At the r2SCAN+rVV10 level, acetylacetone (enol) adsorbed on graphite(0001) (non-dissociative adsorption, θ = 0.77 nm⁻²) shows a deformation energy of the surface of 0.00 eV, a deformation energy of the adsorbate of 0.00 eV, an interaction energy of the deformed adsorbate and surface of -0.61 eV and a nonlocal dispersion term of the adsorption energy of -0.42 eV.